Calculated properties

| compound | symmetry | case | method | ¹⁴N HFC principal value Aii (lowest in magnitude) [MHz] | principal component of A(¹⁴N) with the second-largest magnitude [MHz] | largest-magnitude principal component of the nitrogen-14 hyperfine interaction [MHz] | core spin-polarisation contribution to the ¹⁴N Fermi contact term [MHz] |
|---|---|---|---|---|---|---|---|
| wurtzite GaN | - | defect pair of a P atom occupying a N lattice site and a Mn atom occupying a Ga lattice site (PN–MnGa), charge +2, spin 1, about C3v symmetry, nucleus: N with 1 Mn at 1.80 Å and 3 Ga at 2.02 to 2.04 Å, 1.8 Å from the atom with the most spin, mean of 3 alike | HSE06 | 0.81 | -4.04 | -9.31 | 2.74 |
| wurtzite AlN | - | defect pair of an O atom occupying a N lattice site and a Hf atom occupying an Al lattice site (ON–HfAl), charge +1, spin 1/2, about C1 symmetry, nucleus: N with 4 Al at 1.88 to 1.90 Å, 3.61 Å from the atom with the most spin | HSE06 | 23.1 | 23.2 | 29.4 | -1.51 |
| h-BN | P63/mmc | Mg on B's site, at the measured lattice, charge 0, spin 1/2, about C1 symmetry, nucleus: N with 2 B at 1.42 to 1.43 Å and 1 Mg at 1.99 Å, with the most spin | HSE06 | 17.3 | 19.5 | 113 | -31.4 |
| Si2N2O | Cmc21 | B on Si's site next to N on O's site, charge +1, spin 1/2, about C1 symmetry, nucleus: N with 1 N at 1.53 Å and 1 Si at 1.75 Å, part of the defect and with the most spin | HSE06 | -20.3 | -22.7 | 106 | -42.6 |